DFT results

Q: What does PET-OMAD-S+D3(BJ) (machine-learned potential) give for LuLiTe<sub>2</sub> (R-3m, no. 166)?
A: The compression modulus is 43 GPa.

Task: estimate the DFT (r2SCAN) result for Y<sub>5</sub>As (R-3m, no. 166).
Answer: ΔE<sub>f</sub> -0.48 eV atom⁻¹

Task: estimate the MACE-MPA-0 (machine-learned potential) result for Y4SnPTe2 (Imma) (C2/m order with 62% unlike pairs).
Answer: polycrystalline shear modulus in the Voigt-Reuss-Hill approximation 36.88 GPa, polycrystalline Young's modulus (Hill) 91.92 GPa, ω<sub>max</sub>(Γ) of the simulation cell 190.3 cm^-1, relative energy taking the P2/m atomic ordering with 46% unlike-species pairs as zero 71.90 meV/atom, Poisson's ratio (Hill) 0.246 and longitudinal sound speed in the polycrystalline material 4.423 km s⁻¹

Task: estimate the r2SCAN+SOC result for CuZr<sub>2</sub>AsP (P3m1, no. 156) (at 5 gigapascals).
Answer: density of states within about 0.2 eV of the Fermi energy 0.474 states/eV per atom

Task: estimate the HSE06+D3(BJ) result for C<sub>12</sub>H<sub>4</sub>Cl<sub>4</sub>S<sub>4</sub> (P2<sub>1</sub>/c, no. 14).
Answer: calculated E<sub>g</sub>^dir 3.185 eV

Task: estimate the DFT (PBEsol) result for SrAu2Zn2 (P4/nmm) (remark: without LO-TO splitting).
Answer: ω<sub>max</sub>(Γ) 189 cm^-1

Task: estimate the PBEsol+DMFT result for MoMg<sub>3</sub>N<sub>4</sub> (Pmn2<sub>1</sub>, no. 31) ((010) biaxial strain, ε = -0.75%).
Answer: calculated bandgap energy 3.60 eV

Q: What does DFT (PBEsol) give for Sr4Zn (I4/mmm)?
A: The ΔE<sub>f</sub> is -0.05 eV atom⁻¹.